Simulation summary

* w-BN (P63mc), (11-20) surface, 6.4 Å film: DFT (PBE) electron affinity (EA) 2.87 eV; vs experiment: BN (cubic, F-43m): electron affinity -0.3 eV